Simulation summary

V3B4 (space group Immm), +3% strain applied along the [001] axis; HSE06; computed band gap: 0.0 eV